First-principles data

## SnTaS₄ [P2/m, No. 10], sheet, 2 layers
rev-vdW-DF2 results
cleavage energy: 0.39 J/m²

## rock-salt potassium fluoride, (110) slab, 5.6 Å film
PBE+D3(BJ) results
remark: doubtful: it includes the strain energy of another functional's geometry
surface energy: 0.58 J/m²

## ordered AlP₀.₂₅As₀.₇₅ [Pmm2, No. 25], neutral P vacancy, 32-atom cell
r²SCAN results
mean outward shift of the defect site's first shell of neighbours: -0.176 Å
largest shift of a host atom: 0.266 Å

## Mo₃Se₅S [Cm, No. 8]
PBE+D3(BJ) results
density: 6.839 g/cm³
mean distance to the nearest neighbour: 2.470 Å
lattice constant a: 5.647 Å
lattice constant b: 9.780 Å
lattice constant c: 6.558 Å
β of the conventional cell: 106.6 °